DFT results

At the transition-state theory on optB88-vdW//r2SCAN+rVV10 (no better than guessing on published processes) level, the initial uptake of tricarbonyl(2,3-dimethylbutadiene)ruthenium with no inhibitor on Si(100)-(2×1), with one OH and one H on each dimer, and every OH on the same side of the row versus methylated amorphous SiO2 (a model of SiOCH), with 2.8 Si-CH3 and 1.4 OH per nm² (precursor partial pressure 10 Pa) (remark: r2SCAN+rVV10 missed its lab check on sticking probabilities; first steps on ideal surfaces, not a film's selectivity; one patch of a glass that a learned potential made; the limits are for a further step that takes 1 s or no time; the slab may have a lower form; this approach missed its lab check on selectivity; uptake on SiOCH may be too low) shows a lower limit of log10 of the uptake rate on hydroxylated Si over that on SiOCH (150 °C) of -3.1, a lower limit of log10 of the uptake rate on hydroxylated Si over that on SiOCH (250 °C) of -4.0, a lower limit of log10 of the uptake rate on hydroxylated Si over that on SiOCH (350 °C) of -3.1, a upper limit of log10 of the uptake rate on hydroxylated Si over that on SiOCH (150 °C) of -1.7, a upper limit of log10 of the uptake rate on hydroxylated Si over that on SiOCH (250 °C) of 0.6 and a upper limit of log10 of the uptake rate on hydroxylated Si over that on SiOCH (350 °C) of 1.6.